formula & symmetry & case & theory & E_vac − E_F [eV] \\
\hline
orthorhombic Sc3Cu(001) & Pnma & 9.0 Å film & vdW-DF2 & 3.99 \\
Mg2Sc2Ir4B & I4/mmm & (101) surface, 14.0 Å film & optB88-vdW & 4.29 \\
trigonal Nb6C5N(10-10) & P-31m & 13.8 Å film & DFT (r2SCAN) & 4.17 \\
orthorhombic NbCoP(100) & Pnma & 12.1 Å film & r²SCAN+rVV10 & 4.80 \\